| Compound | Symmetry | System | Functional | Volumetric change [%] |
|---|---|---|---|---|
| AuAg4 | I4/m, #87 | at 5 GPa | r2SCAN | -3.900 |